formula; case; theory; remark; base-10 logarithm of the reaction rate in s⁻¹ per unoccupied site, starting from the gaseous reactant at 1 Torr and 25 °C; base-10 logarithm of the reaction rate in s⁻¹ per unoccupied site, starting from the gaseous reactant at 1 Torr and 250 °C; base-10 logarithm of the reaction rate in s⁻¹ per unoccupied site, starting from the gaseous reactant at 1 Torr and 600 °C; base-10 logarithm of the first-order rate constant in s⁻¹ for reaction of the adsorbed reactant at 25 °C; base-10 logarithm of the first-order rate constant in s⁻¹ for reaction of the adsorbed reactant at 250 °C; base-10 logarithm of the first-order rate constant in s⁻¹ for reaction of the adsorbed reactant at 600 °C
(101) α-cristobalite SiO2 bearing 4.9 NH2 groups per nm²; "etch step (*O)Si(OH)3 + H2O(g) → *OH + Si(OH)4(g) (H2O breaking the last Si-O back bond; once the site has reacted with 2 H2O), 1.63 nm² cell"; transition-state theory on rev-vdW-DF2//r2SCAN+rVV10; "r2SCAN+rVV10 missed its lab check on barriers; a lower path may exist; the surface is metastable, as it has a lower form"; -16.2; -8.9; -4.9; -14.3; -2.9; 3.2